Crystal & Space group & Case & Method & N(E) within ~0.4 eV of E$_F$ [states/eV per atom] \\
\hline
Nb$_3$Mo$_3$CN$_5$ & No. 156 & B substituting for C (BC), 1 of 4 replaced & HSE06 & 0.343 \\
BaZn2Ga6 & P4/mmm & Ge substituting for Ga (10-fold site), 1 in 24 & LDA & 0.340 \\